First-principles data

UCdNAs (R-3m) by r²SCAN (remark: doubtful) => formation enthalpy -0.96 eV/atom
BeZnPbSiAs₄ (I4̄) by LAK (remark: doubtful: it includes the strain energy of another functional's geometry) => formation enthalpy -0.13 eV/atom
ordered Mo₀.₅W₀.₅S₃ (C2/m) by GGA-PBEsol => formation enthalpy -0.35 eV/atom
SrCF (C2/m) by r²SCAN => formation enthalpy -2.22 eV/atom
Zr₃PdAu₅Al₃ (Imm2) by r²SCAN+SOC (remark: doubtful: it includes the strain energy of another functional's geometry) => formation enthalpy -0.66 eV/atom
CaMg₂S₃ (Immm) by r²SCAN => formation enthalpy -1.92 eV/atom
CaMg2Cu3 (P4/mmm) by WC (remark: doubtful: it includes the strain energy of another functional's geometry) => formation enthalpy -0.03 eV/atom
In3Sn2PbSb3 (R3) by HSE06 => formation enthalpy 0.01 eV/atom
NbNi₂Zn (P4/mmm) by vdW-DF-cx => formation enthalpy -0.27 eV/atom
V₄PdSi₅ (P4/mmm) by GGA-PBEsol => formation enthalpy -0.30 eV/atom
HgP2 (Pna21) by r²SCAN+D4+SOC => formation enthalpy -0.04 eV/atom
Ni₆In₂N (Fm3̄m) by GGA-PBEsol => formation enthalpy -0.18 eV/atom
Hg₃As₂Cl₂ (P1̄) by r²SCAN+D3(BJ) => formation enthalpy -0.39 eV/atom
MgZnZrTiN4 (P2/m) by r²SCAN => formation enthalpy -1.26 eV/atom
Cu₂ZnSiS₂Se₂ (Fmm2) by SCAN+rVV10 (remark: doubtful: it includes the strain energy of another functional's geometry) => formation enthalpy -0.56 eV/atom
Ta₂Ru₃Al (Cmmm) by HSE06 => formation enthalpy -0.76 eV/atom
HfCuIn (P63mc) by GGA-PBEsol => formation enthalpy -0.19 eV/atom
Sr₂PtH₄ (I4/mmm) by GGA-PBEsol => formation enthalpy -0.63 eV/atom
MgAg₂ (C2/c) by LDA (remark: doubtful: it includes the strain energy of another functional's geometry) => formation enthalpy -0.20 eV/atom
ordered Sn₀.₇₅Ge₀.₂₅ (C2/m) by r²SCAN => formation enthalpy 0.07 eV/atom
PbHgSTe (Pmm2) by HSE06 => formation enthalpy -0.28 eV/atom
PtSTe (F4̄3m) by r²SCAN => formation enthalpy -0.43 eV/atom
In₂B₂AsP₃ (P3m1) by GGA-PBEsol => formation enthalpy 0.06 eV/atom
Mg₂ScWO₆ (C2/m) by r²SCAN+D3(BJ)-ATM => formation enthalpy -2.82 eV/atom